First-principles data

At the PBEsol level, the Ti5NiGa4 (110) surface (P4/mmm) (thickness t = 5.9 Å) shows a surface energy of 1.79 J/m².
According to PET-OMat-S (machine-learned potential), a neutral Ni vacancy (4-fold site) in AuNi5Se8 (F-43m) (28-atom cell, from the pure elements) has a formation energy of 0.49 eV.
According to HSE06, Pb2CdTe3 (Immm) (remark: doubtful) has a calculated band gap of 0.26 eV.
At the OFR2 level, LaRuIrGa2 (I-4m2) (remark: doubtful: it includes the strain energy of another functional's geometry) shows a formation energy of -0.64 eV per atom.
According to r2SCAN-L, Hf7C2N5 (I4/mmm) has a density of states within about 0.4 eV of the Fermi level of 0.246 states/eV per atom.
According to HSE06, a neutral Hg-on-Cl antisite (site 2 of 3) in Hg2AsCl2 (C2/m) (40-atom cell) has a calculated widest gap near the Fermi level of 1.838 eV and a calculated gap between filled and empty levels of 0.000 eV.
According to PBEsol, Cs2GeCl4Br2 (I4/mmm) (remark: without LO-TO splitting) has a highest zone-center phonon frequency of 294 cm⁻¹.
At the HSE06 level, the ordered Hf1.5Zr0.5Rh (110) surface (P4/mmm) (thickness t = 4.6 Å) shows a work function of 3.82 eV.
At the PBEsol level, the ZnAl (100) surface (P4/nmm) (thickness t = 4.2 Å) shows a surface energy of 1.13 J/m².
At the PBEsol level, pyrochlore Lu2Sn2O7 shows a volume of 12.4 Å³ per atom.
At the r²SCAN level, a neutral V_Te center (next to 3 Co and 2 Nb) in NbCo2Te3 (P21/m) (24-atom supercell, referenced to the pure elements) (remark: doubtful: it includes the strain energy of another functional's geometry) shows a formation energy of 2.40 eV.
At the r²SCAN level, La2Pd6Sn (P-3) (remark: doubtful: the average over energy may be far from the value at the Fermi level itself, and can even change the other way) shows a density of states within about 0.4 eV of the Fermi level of 0.508 states/eV per atom.
According to r²SCAN, a neutral P vacancy (next to 3 Al and 1 Ga) in GaAl3P2As2 (R3m) (32-atom cell) has a mean outward shift of the defect site's first shell of neighbours of -0.081 Å and a largest shift of a host atom of 0.372 Å.
At the HSEsol level, the ZrTi2In5 (100) surface (I4/mmm) (thickness t = 6.4 Å) shows a calculated band gap of 0.00 eV.
According to r²SCAN, Sc substituting for Cr (12-fold site) in Cr (Pm-3n) (1 in 32) has a density of states within about 0.4 eV of the Fermi level of 0.823 states/eV per atom.
According to r2SCAN+SOC, the TaNbSn (110) surface (I4mm) (thickness t = 12.4 Å) has a work function of 4.40 eV.
At the HSE06 level, a neutral V_Co center in CoAl2 (P4/mmm) (supercell of 24 atoms, under aluminum-rich conditions) (remark: doubtful: it includes the strain energy of another functional's geometry) shows a formation energy of 0.76 eV.
At the r²SCAN level, a (010) surface slab of Sc3In2Se6 (~12 Å thick, indexed on the ordered crystal's axes, outermost In replaced by Al) shows a work function of 5.20 eV.
At the MACE-MPA-0 (machine-learned potential) level, Nb2Ir6Al3Si (I4mm) shows a shear modulus (Hill average) of 124.4 GPa, a Young's modulus (Hill average) of 324.0 GPa, a highest zone-centre vibration of the computed cell of 384.8 cm⁻¹, an energy of mixing from NbIr3Al2 and NbIr3Si2 in the P4/mmm structure of -10.11 meV/atom, a Poisson's ratio (Hill average) of 0.302 and a longitudinal speed of sound in a polycrystal of 5.598 km/s.
At the HISS level, a neutral V_N center (next to 2 Mo and 3 Ta) in Ta2MoN3 (Pmc21) (simulation box of 24 atoms) shows a density of states within about 0.4 eV of the Fermi level of 0.244 states/eV per atom.
According to r²SCAN, a neutral V_N center (next to 4 Ga) in Ga4AlN2As3 (R3m) (simulation box of 30 atoms) has a mean outward shift of the defect site's first shell of neighbours of -0.096 Å and a largest shift of a host atom of 0.806 Å.
At the r²SCAN level, the ScZr5N6 (010) surface (C2/m) (thickness t = 9.6 Å) shows a mean distance to the nearest neighbour of 2.207 Å, a distance between the film's outermost nuclei of 7.904 Å and a shortest distance between two atoms of 2.153 Å.
According to HSE06, the NbNi8 (100) surface (I4/mmm) (thickness t = 7.5 Å) (remark: doubtful: it includes the strain energy of another functional's geometry) has a surface energy of 1.65 J/m².
At the PBEsol level, the Ba2Mg6Sn3 (10-10) surface (P-62m) (thickness t = 7.6 Å) shows a surface energy of 0.61 J/m².